Simulation summary

According to PBEsol, ordered InAs0.5Sb0.5 (P3m1) has an enthalpy of formation of -0.10 eV per atom. At the PBEsol level, Pt3Zn3Ge2 (R3m) shows an enthalpy of formation of -0.22 eV per atom. According to MACE-MPA-0+D3(BJ) (machine-learned potential), ordered AlIn0.5Ga0.5Se3 (P-6m2) has an enthalpy of formation of -0.43 eV per atom. At the PBE level, RuCoNi2Si8 (Cm) shows an enthalpy of formation of -0.39 eV per atom. At the PBE+D3(BJ) level, InB3N2As2 (Imm2) shows an enthalpy of formation of 0.37 eV per atom. At the PET-OMat-S (machine-learned potential) level, In7P6As (Imm2) shows an enthalpy of formation of -0.23 eV per atom. At the PBE level, TaVNi (Amm2) shows an enthalpy of formation of -0.22 eV per atom. At the LDA level, RuIrBr6 (P-31m) (remark: doubtful: it includes the strain energy of another functional's geometry) shows an enthalpy of formation of -0.56 eV per atom. At the optB88-vdW level, ordered Hg0.5Zn0.5S0.5Se0.5 (P3m1) (remark: doubtful: it includes the strain energy of another functional's geometry) shows an enthalpy of formation of -0.44 eV per atom. According to r2SCAN, HfTi2SiO8 (C2/m) has an enthalpy of formation of -3.32 eV per atom. According to LDA, PdFe2Pt4Ni5 (Pmm2) has an enthalpy of formation of -0.10 eV per atom. At the PBE level, Sc4YN5 (C2/m) shows an enthalpy of formation of -1.82 eV per atom. According to PBE+U, Eu5Nb4O15 (P-3m1) has an enthalpy of formation of -3.25 eV per atom. At the PBE+D3(BJ) level, ordered AlP0.5As0.5 (R3m) (remark: doubtful: it includes the strain energy of another functional's geometry) shows an enthalpy of formation of -0.49 eV per atom. According to MACE-MPA-0 (machine-learned potential), Be3ZnO4 (Amm2) has an enthalpy of formation of -2.43 eV per atom. At the PBE level, ordered Ta0.25Nb0.75O2 (P2/m) (remark: doubtful: it includes the strain energy of another functional's geometry) shows an enthalpy of formation of -2.66 eV per atom. According to rev-vdW-DF2, Li2MgIn (Fm-3m) has an enthalpy of formation of -0.24 eV per atom. At the LDA level, Mg4Se3Te (P3m1) shows an enthalpy of formation of -1.07 eV per atom. At the r2SCAN level, Ca3Ga (Fm-3m) shows an enthalpy of formation of -0.11 eV per atom. According to PET-OMat-S (machine-learned potential), Pd3In3Sn2 (R3m) has an enthalpy of formation of -0.25 eV per atom. According to rVV10, B2NSb (P-3m1) has an enthalpy of formation of 0.55 eV per atom. According to PET-OMat-S (machine-learned potential), Cd3Hg3S5Se (Cm) has an enthalpy of formation of -0.39 eV per atom. According to WC, RuCoB2 (P21/m) has an enthalpy of formation of -0.28 eV per atom. According to SevenNet-l3i5 (machine-learned potential), ordered Sn0.2Si0.8C (I-4) has an enthalpy of formation of -0.02 eV per atom.